- oxygen vacancy near the a-HfO2/a-SiO2 interface, site with 1 Hf and 1 Si neighbors in amorphous HfO2, 0.3 Å away from interface 1: HSE06 hybrid DFT (remark: one site in one model; a metastable level; this method missed its lab check) Franck–Condon (vertical) transition level from charge +1 to 0, above Ev of a-HfO2 4.13 eV, reorganization energy in the final charge state, q = +1 → 0 1.80 eV, Franck–Condon (vertical) transition level from charge 0 to +1, above Ev of a-HfO2 0.74 eV, reorganization energy in the final charge state, q = 0 → +1 1.59 eV, mass-weighted displacement ΔQ between charge states +1 and 0 4.7 amu^½ Å
- an O vacancy near the interface of amorphous HfO2 on amorphous Al2O3, 5.1 Å into the amorphous Al2O3 from interface 2, at a site bonded to 3 Al: HSE06 hybrid DFT (remark: one site in one model; a metastable level; not converged with the cell's size; a lower structure may be missing; this method missed its lab check; includes rebonding) Franck–Condon (vertical) transition level from charge +1 to +2, above Ev of a-HfO2 0.78 eV, reorganization energy in the final charge state, q = +1 → +2 2.84 eV, mass-weighted displacement ΔQ between charge states +2 and +1 14.0 amu^½ Å